r²SCAN+D3(BJ)-ATM run on Sn2TiSrBa2O9 [P-3m1, no. 164] finished: mean electronic relative permittivity = 4.530, long-wavelength refractive index (mean over directions) = 2.128, birefringence (extraordinary less ordinary index) = -0.015
r²SCAN+D3(BJ) run on AlCuCl4 [C2, no. 5] finished: mean electronic relative permittivity = 3.003, long-wavelength refractive index (mean over directions) = 1.733
DFT (PBEsol) run on SnZnAgNaS4 [I-4, no. 82] (remark: doubtful) finished: mean electronic relative permittivity = 6.439, long-wavelength refractive index (mean over directions) = 2.537
GAM run on Pb2Cs2O3 [R-3m, no. 166] (remark: doubtful) finished: mean electronic relative permittivity = 4.515, long-wavelength refractive index (mean over directions) = 2.125